With DFT (r2SCAN), we obtain for Ag1 B2 Cu1 S2 Se2 (space group C2, No. 5) (+1.6% biaxial strain in the (010) plane) a static dielectric constant of 10.2.